DFT results

half-Heusler LiZnAs (space group F-43m), (110) surface, 16.6 Å film / HISS+SOC / calculated electronic band gap 1.8 eV; vs expt.: bulk LiZnAs (F-43m): band gap 1.51 eV
WCrO4 (space group Cmmm), (010) surface, 6.7 Å film / PBEsol (remark: not the ground state) / calculated electronic band gap 0.0 eV
Al2CoY, (001)-oriented slab, about 14 Å thick, with Si for the outermost Al / HISS / calculated electronic band gap 0.0 eV
wurtzite aluminum monophosphide(11-20) surface (space group P6_3mc), 3.9 Å film / HSE06@PBE / calculated electronic band gap 3.1 eV; vs expt.: bulk AlP (zinc blende, F-43m): band gap 2.43 eV (298 K)
Cu2MoTi5 (space group I4/mmm) / BEEF-vdW / calculated electronic band gap 0.0 eV
MoS4Te4W3 (space group Cm), two-dimensional crystal, 1 layer / LDA / calculated electronic band gap 1.3 eV
Fe2PtTa(1 0 0) surface (space group I-4m2), 3.7 Å film / HSEsol / calculated electronic band gap 0.0 eV
LaNa2S3TeY (space group Pm) / B1WC / calculated electronic band gap 2.3 eV
arsenic (space group P2_1/c) / r2SCAN+D3(BJ) (remark: doubtful: the gap is so narrow that the bands may be crossed or inverted) / calculated electronic band gap 0.0 eV; vs expt.: As (grey amorphous): band gap 1.2 eV (300 K)
Ba2Bi2Zn (space group Ibam) / r2SCAN / calculated electronic band gap 0.4 eV
Au2BiSn(11-20) surface (space group P-6m2), 6.7 Å film / HSE06 / calculated electronic band gap 0.0 eV
BiBr3 (space group R-3) / LDA / calculated electronic band gap 2.5 eV